With PET-OMat-S (machine-learned potential), we obtain for LuTi2InC (P4/mmm) (on the lattice of ScTi2InC) (remark: without LO-TO splitting) a highest zone-center phonon frequency of 680 cm⁻¹.
Calculations on Mg2AuN (R3m) with PET-MAD-S 1.6 (machine-learned potential) (remark: without LO-TO splitting) yield a highest zone-center phonon frequency of 515 cm⁻¹.
With revTPSS, we obtain for Rb₄BeP₂ (R3̄m, no. 166) (remark: doubtful: it includes the strain energy of another functional's geometry) a formation energy of -0.37 eV per atom.
With r2SCAN meta-GGA, we obtain for galena (PbS) (-2% isotropic strain within the (111) plane) a lowest optical phonon at the zone centre (negative if imaginary) of 26.42 cm⁻¹.
With r2SCAN meta-GGA, we obtain for Ga₄NP₃ (Amm2, no. 38) a computed band gap of 0.00 eV.
Calculations on Al₅Ga (Cmmm, no. 65) with r2SCAN meta-GGA yield a formation energy of 0.03 eV per atom.
Calculations on CaZn₅S₄Se₂ (P3m1, no. 156) with r2SCAN meta-GGA yield a formation energy of -1.06 eV per atom.
Calculations on CsRbK2Cd4As4 (C2/m) (+1.2% uniaxial strain along [001]) with r2SCAN meta-GGA (remark: doubtful: the gap is so narrow that the bands may be crossed or inverted) yield a computed band gap of 0.12 eV.